When Mg7Al22O40 in C2 is calculated with r2SCAN meta-GGA, the shear modulus G is 106 GPa and the Young's modulus is 268 GPa.
We ran DFT-LDA on Y3ThGe3 in R3c (compare: mixture) and found that its LDA equilibrium volume is 23.75 Å3/atom and its E_f (LDA) is -0.864 eV atom⁻¹.
When Sr2Ga2Ge2O in P63/mmc is calculated with the study of doping limits (r2SCAN+rVV10, against HSE06's band edges), the p-type pinning energy relative to the VBM is 0.02 eV and the n-type Fermi-level pinning position below the conduction band edge is -0.17 eV.
When Na15CuSi16O16N16 in P1 is calculated with r2SCAN meta-GGA, the crystal density is 3.02 g cm⁻³, the formation energy with respect to competing phases is 27 meV per atom and the cohesive energy per atom is 5.26 eV atom⁻¹.